{"compound": "SiO2/4H-SiC (polar faces)", "system": "Si atom (bonded to 3 O at 1.62 to 1.67 Å and 1 Si at 2.49 Å; 1.3 Å from the defect's centre; 4.6 Å into the amorphous SiO2 from the interface at the C face (000-1) of 4H-SiC) at an O vacancy (charge 0; 4.3 Å into the amorphous SiO2 from the interface at the C face (000-1) of 4H-SiC) in a stack", "method": "HSE06 ΔSCF", "remark": "atoms' shifts narrowly missed their lab check; one small model of the interface; the frozen core made Si's shifts 12% too large in test molecules; includes this model's interface dipole", "Si 2p binding energy minus its average over interior sites of the 4H-SiC without the defect [eV]": 2.17}
{"compound": "compressively strained SiO2/Si(001) (1.5% biaxial)", "system": "Si atom (bonded to 1 O at 1.62 Å and 3 Si at 2.31 to 2.32 Å; bonded to the added O; 8.7 Å into the Si from the other interface) at interstitial O (charge 0; 8.1 Å into the Si from the interface) in a stack", "method": "HSE06 ΔSCF", "remark": "atoms' shifts narrowly missed their lab check; one small model of the interface; the frozen core made Si's shifts 12% too large in test molecules", "Si 2p core-level shift relative to the same atom in the defect-free structure [eV]": 0.54}
{"compound": "4H-SiC", "system": "pair made of sulfur incorporated on the carbon sublattice and fluorine in an interstitial position, 4H polytype, charge +1, on the C site with 4 Si at 1.88 to 1.90 Å, atom: Si with 3 C at 1.87 to 1.88 Å, 1 F at 1.91 Å and 1 S at 2.25 Å, 1.9 Å from the defect", "method": "r²SCAN ΔSCF", "remark": "such values missed their lab check; the frozen core may make Si's shifts 10 to 20% too large", "Si 2p BE shift referenced to the same crystallographic site in the pristine host [eV]": 1.10, "Si 2p XPS chemical shift vs. the mean of all silicon sites in the defect-free crystal [eV]": 1.12, "initial-state term of ΔEB(Si 2p) (defective minus perfect crystal, same site) [eV]": 1.13, "core-hole screening component of the silicon 2p XPS chemical shift vs. the same crystallographic site in the defect-free crystal [eV]": -0.03}
{"compound": "SiO2 film on Si3N4", "system": "Si atom (bonded to 4 N at 1.69 to 1.90 Å; 4.9 Å from the defect's centre; 2.4 Å into the amorphous Si3N4 from the interface) at a Si dangling bond (backed by three N) with Al in place of the Si (charge 0; 1.8 Å into the amorphous Si3N4 from the interface) in a stack", "method": "HSE06 ΔSCF", "remark": "atoms' shifts narrowly missed their lab check; one small model of the interface; the frozen core made Si's shifts 12% too large in test molecules", "Si 2p core-level shift relative to the same atom in the defect-free structure [eV]": 0.00}